HSE gives an O vacancy near the interface of orthorhombic Hf0.5Zr0.5O2(100) on amorphous SiO2 (1.8 Å into the amorphous SiO2 from interface 1, total charge 0, reaction: Si-Si + H2 → Si-H + H-Si) (remark: one path at one site in one model; may include a change elsewhere in the stack; not checked against measurements) an initial-state energy on the reaction path, measured from the bare neutral site and isolated H<sub>2</sub> of 0.23 eV and a saddle-point energy relative to the neutral site and H<sub>2</sub> at infinite separation of 2.60 eV.

HISS gives a-Al<sub>2</sub>O<sub>3</sub>/a-InGaZnO<sub>4</sub> interface with a nearby oxygen vacancy (1.4 Å into the amorphous Al2O3 from interface 2, total charge 0, reaction: the O vacancy + H2 → 2 H on its cations) (remark: one path at one site in one model; not checked against measurements) an initial-state energy on the reaction path, measured from the bare neutral site and isolated H<sub>2</sub> of 0.30 eV, a saddle-point energy relative to the neutral site and H<sub>2</sub> at infinite separation of 1.70 eV and a final-state energy, E<sub>FS</sub>, with the bare neutral site and H<sub>2</sub> in the gas phase as the energy zero of -0.54 eV.

HSE gives a-HfO<sub>2</sub>/a-SiO<sub>2</sub> interface with a nearby oxygen vacancy (0.3 Å into the amorphous HfO2 from interface 1, total charge 0, reaction: the O vacancy + H2 → 2 H on its cations) (remark: one path at one site in one model; the H2 is bound to the site; the reactants have a lower arrangement; not checked against measurements) an initial-state energy on the reaction path, measured from the bare neutral site and isolated H<sub>2</sub> of 0.64 eV.

HISS gives an O vacancy near the interface of amorphous HfO2 on amorphous InGaZn4O7 (0.6 Å into the amorphous InGaZn4O7 from interface 1, total charge 0, reaction: the O vacancy + H2 → 2 H on its cations) (remark: one path at one site in one model; the H2 is bound to the site; the reactants have a lower arrangement; not checked against measurements) an initial-state energy on the reaction path, measured from the bare neutral site and isolated H<sub>2</sub> of 1.20 eV.